{"compound": "isolated system of one neutral chromium atom and one neutral lanthanum atom", "system": "lowest state found, classical two-body scattering using the repulsive portion of V(R), COM collision energy", "method": "scalar-relativistic CCSD(T)", "remark": "not checked against measurements; less sure, as one determinant describes the pair poorly", "momentum-transfer cross section (at 100 eV) [Å²]": 4.24, "momentum-transfer cross section (at 300 eV) [Å²]": 2.71, "momentum-transfer cross section (at 1000 eV) [Å²]": 1.49, "momentum-transfer cross section (at 3000 eV) [Å²]": 0.784}